First-principles data

compound  symmetry  system  functional  remark  result
one Ta atom on free-standing pristine monolayer h-BN, at 2% biaxial tension  -  -  RPBE on r2SCAN+rVV10 geometries  the same calculation in r2SCAN+rVV10 missed its lab check  binding energy (at its deepest site, against the free atom, positive if bound) 0.15 eV; energy relative to the free atom (at the transition state for passing through) 3.26 eV
perovskite cell of 8 BaTiO3 units with co-substitution of 1 Ti by In and 1 O by F  -  lowest-energy config. found, stress = 0, SG P1, pseudocubic a ≤ b ≤ c, single domain, 0 K, const. strain  GGA-PBEsol  the same calculation in r2SCAN+rVV10 missed its lab check; the cell is polar, so this may be a frozen ferroelectric's response  mean static permittivity 39.1; static permittivity along a 47.2; static permittivity along b 33.6; static permittivity along c 36.4
cubic BN  F-43m  silicon–carbon complex (Si_B–C_B), charge +1, spin 1/2, about Cs symmetry, nucleus: B with 4 N at 1.54 to 1.60 Å, 2.59 Å from the atom with the most spin, mean of 2 alike  r2SCAN on HSE06 geometries  this charge is never the stable one  quadrupole coupling eQVzz/h of ¹¹B -0.59 MHz; net spin on the atom (in its Voronoi cell) 0.010 electrons
hydroxylated α-cristobalite SiO2(101) (single silanols, 4.9 OH/nm²)  -  band of the O-H stretch of weakly hydrogen-bonded OH bonded to Si (one mode per cell) at the reacting site before the step O-MoCl4* + SiH4 → O-MoHCl3* + SiH3Cl (earlier: MoCl5 binds at O-H and loses Cl as HCl), computational cell 1.6 nm² in area  r2SCAN+rVV10  not checked against measurements  infrared intensity (per cell, field normal to the surface) 150 km/mol
α-quartz GeO2  -  hydrogen–vacancy complex (H_i–V_Ge), charge -3, C1 symmetry, atom: the defect's H, with 1 O as neighbours  r2SCAN meta-GGA  -  single-atom (Einstein) wavenumber (stiffest axis, with all other atoms held) 2134 cm-1; single-atom (Einstein) wavenumber (middle axis, with all other atoms held) 1276 cm-1; single-atom (Einstein) wavenumber (softest axis, with all other atoms held) 972 cm-1
monoclinic HfO2  P21/c  fluorine–barium complex (F_i–Ba_Hf), 0 charge state, S = 1/2, symmetry close to C1  HSE06 hybrid DFT  a lower, rearranged state exists  net spin on all the Ba atoms 0.04 electrons; net spin on all the F atoms 0.00 electrons; net spin on all the Hf atoms -0.03 electrons; net spin on all the O atoms 0.99 electrons
the gas-phase dissociative ionization e⁻ + YCl2(NiPr2) → YCl(NiPr2)⁺ (rearranged) + Cl + 2 e⁻  -  -  r2SCAN-D4//ωB97X-D3(BJ)  not checked against measurements  thermochemical threshold energy at 0 K 10.72 eV
the reaction Ti(cyclo[CCHCHCHCHCH])* → Ti* + cyclo[CCHCHCHCHCH]* on Si/Ti-terminated Ti5Si3(0001)  -  -  rev-vdW-DF2  this method missed its lab check; the program warned about an electronic state; no saddle, and the path may rise further  energy of the proposed path's top above the adsorbed reactant 1.04 eV
substitutional Co on the Si sublattice at the B20 CoSi(001)/Ti(0001) coincidence interface  -  1 antisite/1.15 nm², supercell matching 6:15 surface cells, rotation θ = 0°, ε(Ti) = 3.4%, -0.5%  GGA-PBEsol  the same calculation in r2SCAN missed its lab check; an idealized interface, with no sites tried inside the Ti; the partner has distorted; a lower structure may exist; the interface was relaxed in a higher electronic state; the conductor would break within itself first  Rice-Wang change in the work of separation per antisite atom (negative if embrittling) (antisite atom on the Ti fracture surface) 0.67 eV
AlAs  F-43m  in compression along [100], other stresses relaxed  r2SCAN meta-GGA  -  strain energy (at 12% compressive strain) 71.2 meV/atom; strain energy (at 14% compressive strain) 94.2 meV/atom; strain energy (at 16% compressive strain) 119.5 meV/atom; strain energy (at 18% compressive strain) 147.2 meV/atom; strain energy (at 20% compressive strain) 177.0 meV/atom; strain energy (at 22% compressive strain) 208.8 meV/atom
2H-WSe2  -  rhenium–nitrogen complex (Re_W–N_Se), 2H polytype, at the measured lattice, charge 0, atom: N with 2 W at 2.02 Å and 1 Re at 2.03 Å, part of the defect  r2SCAN meta-GGA  -  Bader charge of N (ground state) -1.18 e
HfS2 (P-3m1) with P on 5.56% of the S sites (1.7×10²¹ cm⁻³)  -  layered bulk, neutral dopants in a periodic supercell, undoped r2SCAN+rVV10 lattice parameters, without SOC  TASK on r2SCAN+rVV10 geometries  the same calculation in HSE06 missed its lab check  optical effective mass (undoped host with as many holes in rigid bands) 0.954 m_e; unscreened plasma energy (undoped host with as many holes in rigid bands) 1.55 eV
fluorine-terminated m-ZrO2(-111) with a F surface density of 18.0 nm⁻²  -  ligand transfer F* + SiHCl(CH3)2 → H* + SiFCl(CH3)2, which hands H to a top Zr atom (originally bonded to 5 F and 3 O), periodic surface cell, 1.33 nm² in area  rev-vdW-DF2//r2SCAN+rVV10  r2SCAN+rVV10 missed its lab check on barriers; the product has a lower form; the starting site has a lower form; the surface is metastable, as it has a lower form  overall barrier (largest rise from any state to a later one, desorption included) 1.29 eV
the gas-phase ligand exchange Ni(acac)2 + AlI3 → Ni(acac)I + Al(acac)I2  -  acac: acetylacetonate  ωB97X-D3(BJ)  -  Ni-I distance (new bond in the first product) 2.43 Å; Ni-I Mayer bond order (new bond in the first product) 1.11; Hirshfeld charge on the Ni in the first product 0.36 e; Al-O distance (new bond in the second product) 1.80 Å; Al-O Mayer bond order (new bond in the second product) 1.59; Hirshfeld charge on the Al in the second product 0.38 e
cubic Y2O3  -  zirconium–calcium complex (Zr_Y–Ca_Y), charge +1, spin 1/2, on the Y site with 6 O at a mean 2.28 Å and the Y site with 6 O at a mean 2.28 Å, about C1 symmetry, nucleus: O with 4 Y at 2.26 to 2.35 Å, 2.83 Å from the atom with the most spin  PBEsol on HSE06 geometries  -  isotropic ¹⁷O hyperfine coupling a -4.98 MHz; axial ¹⁷O hyperfine coupling b (A∥ = a + 2b) -15.0 MHz; quadrupole coupling eQVzz/h of ¹⁷O -1.78 MHz; net spin on the atom (in its Voronoi cell) 0.100 electrons
β-Ga2O3  C2/m  Re on Ga's site, charge +3, spin 1/2, on the Ga site with 6 O at a mean 2.00 Å, about Cs symmetry, nucleus: Ga with 4 O at 1.80 to 1.99 Å, 3.44 Å from the atom with the most spin  HSE06 hybrid DFT  the isotropic part lacks core polarization  principal ⁶⁹Ga hyperfine value (smallest in size) 6.27 MHz; principal ⁶⁹Ga hyperfine value (middle in size) 6.36 MHz; principal ⁶⁹Ga hyperfine value (largest in size) 7.43 MHz
SiHCl3 adsorbed on bare bixbyite In2O3(111)  -  coverage 0.56 per nm², reacted: split into SiHCl2 (on O) and Cl (on In), 1 Si-Cl bond opened  rev-vdW-DF2//r2SCAN+rVV10  not checked against measurements; other products may be lower  reactive adsorption energy from the gas (negative if exothermic) -2.74 eV
4H-SiC  -  chlorine–carbon complex (Cl_C–C_Si), ground-state structure at each charge state q  r2SCAN meta-GGA  not checked against measurements  lowest principal value of the elastic dipole (positive if it expands the crystal) (charge +3, Fermi level at the valence band top) -10.1 eV; middle principal value of the elastic dipole (positive if it expands the crystal) (charge +3, Fermi level at the valence band top) 4.0 eV; highest principal value of the elastic dipole (positive if it expands the crystal) (charge +3, Fermi level at the valence band top) 16.3 eV
SiGe (F-43m) with a substitutional cadmium concentration of 1.5×10²¹ cm⁻³ (6.25% of the silicon sublattice)  -  ordered alloy, neutral dopants in a periodic supercell, undoped r2SCAN lattice parameters, without SOC  HSE06 on r2SCAN geometries  not checked against measurements  Fermi level below the valence band edge (undoped host with as many holes in jellium) 0.686 eV
short-circuited Ru(0001)/Pca2_1-HfO2(111)/Ru(0001) heterostructure  -  8 cation monolayers, misfit taken up by straining the hcp Ru, atomically abrupt interfaces, no domain walls, polarization referred to the cubic fluorite structure  r2SCAN+rVV10  the same calculation in HSE06 missed its lab check  electron barrier (interface that the polarization points away from) 2.10 eV; electron barrier (interface that the polarization points toward) 2.34 eV; hole barrier (interface that the polarization points away from) 2.85 eV; hole barrier (interface that the polarization points toward) 2.61 eV
polar orthorhombic (Pca21) ZrO2 with N on 3.12% of the anion sites and compensating vacancies on 1.56% of the O sites  -  clamped to the polar phase's (001) plane at -2% biaxial strain, in its own lowest orientation, Zr32O61N2 cell  GGA-PBEsol  not checked against measurements  energy relative to the polar Pca21 film -25.1 meV per formula unit
Al2O3 on Al0.25Ga0.75N(0001)  -  N atom (bonded to 2 Al at 1.90 to 1.91 Å and 2 Ga at 1.95 to 1.97 Å; 3.2 Å from the defect's centre; 4.1 Å into the Al0.25Ga0.75N from the interface at the Ga face (0001) of Al0.25Ga0.75N) at an N vacancy (charge +1; 4.0 Å into the Al0.25Ga0.75N from the interface at the Ga face (0001) of Al0.25Ga0.75N) in a stack  HSE06 ΔSCF  atoms' shifts narrowly missed their lab check; one small model of the interface; the glass has partly ordered  core-level N 1s binding-energy shift (relative to the mean line inside the Al0.25Ga0.75N without the defect) 0.27 eV
As_In point defect close to the HfO2/InAs(001) interface, In-terminated on the InAs side  -  3.5 Å into the InAs from interface 2, the lower cation-terminated (001) face of InAs against HfO2, at a site bonded to 4 As  HSE06 hybrid DFT  one site in one model; one charge is only metastable; this method missed its lab check; includes rebonding  vertical level above valence band of InAs (charge +1 to +2) 0.00 eV; relaxation energy after the vertical transition (charge +1 to +2) 0.59 eV; mass-weighted displacement ΔQ between the charge states (+2/+1) 14.6 amu^½ Å
single Bi adatom on clean TaC(100)  -  prior to any reaction with the substrate  GGA-PBEsol  the same calculation in r2SCAN+rVV10 missed its lab check  binding energy against the free atom (positive if bound) 3.23 eV
bare amorphous InGaZnO4  -  etch step (*Br)(*OH)GaBr2 → the surface without it + GaBr3(g) (GaBr3 leaving; once the site has reacted with 3 HBr), at the Ga that starts bonded to O at 1.93, Br at 2.28, Br at 2.28 and Br at 2.39 Å, whose 1.93 Å bond breaks, 1.16 nm² cell  r2SCAN+rVV10  not checked against measurements; it's only for a move to another site; one patch of a glass that a learned potential made; the saddle may be that of another motion  activation barrier 1.62 eV; reverse barrier (from the adsorbed products) 1.56 eV; overall barrier (largest rise from any state to a later one, desorption included) 2.33 eV
reaction HfCpN* → Hf(Cp)* + N* on Hf/N-terminated HfN(100)  -  -  rev-vdW-DF2  this method missed its lab check  activation barrier from the adsorbed reactant 2.74 eV
CHNH2* → NH2* + CH* on Al-terminated NiAl(100)  -  -  harmonic transition-state theory on r2SCAN+rVV10//rev-vdW-DF2  the same calculation in rev-vdW-DF2 missed its lab check on barriers  log10 of the forward rate constant in s⁻¹ (200 °C) 4.9; log10 of the forward rate constant in s⁻¹ (300 °C) 6.5; log10 of the forward rate constant in s⁻¹ (400 °C) 7.7; log10 of the backward rate constant in s⁻¹ (300 °C, per site at unit coverages) -7.9
amorphous In-Ga-Zn oxide (In:Ga:Zn = 1:3:2)  -  nearest metal to an H on metal at an O vacancy holding one H (charge -1; with two electrons trapped on metals)  LAK ΔSCF on r2SCAN geometries  not checked against measurements; a learned potential made the glass; some sites may ionize in a larger cell; some sites include a lasting rearrangement of the glass; most sites are probably less stable than at charge +1  scatter (1σ) of the core-level Ga 2p binding-energy shift (over 15 sites where that is Ga) 0.21 eV
zinc-blende Si0.5Ge0.5  -  yttrium at the silicon position, an ordered alloy, charge 0, spin 1/2, about Cs symmetry, nucleus: Si with 4 Ge at 2.38 to 2.41 Å, 5.28 Å from the atom with the most spin, mean of 2 alike  PBEsol on HSE06 geometries  sensitive to the k-mesh; the isotropic part lacks core polarization  isotropic ²⁹Si hyperfine coupling a -4.99 MHz; axial ²⁹Si hyperfine coupling b (A∥ = a + 2b) -0.65 MHz
TiN  Fm-3m  ordered alloy with W on 1 of 8 Ti sites, neutral Ti7WN8 cell of symmetry Fm-3m, in tension along [100], other stresses relaxed  GGA-PBEsol  -  true tensile stress (at 1% tensile strain) 6.07 GPa; true tensile stress (at 2.5% tensile strain) 13.8 GPa; true tensile stress (at 5% tensile strain) 23.7 GPa; true tensile stress (at 7.5% tensile strain) 30.2 GPa; true tensile stress (at 10% tensile strain) 33.7 GPa; true tensile stress (at 12.5% tensile strain) 35.2 GPa
Nb-site Bi in amorphous Ni60Nb40  -  averaged over sites  r2SCAN meta-GGA  this method missed its lab check; a learned potential made the glass; only 1 site gave a value; sites were chosen for an easy hop of the host's atom  activation energy of the vacancy hop relative to Nb's own (barrier difference less binding) -0.53 eV
amorphous ternary oxide containing indium and zinc in a mole ratio of 2 to 1  -  O atom (bonded to 3 In and 1 Zn at 2.11 to 2.39 Å), melt-quench model no. 7, without defects  r2SCAN meta-GGA  such values missed their lab check; a learned potential made the glass  quadrupole coupling C_Q of ¹⁷O 2.92 MHz; field-gradient asymmetry η 0.64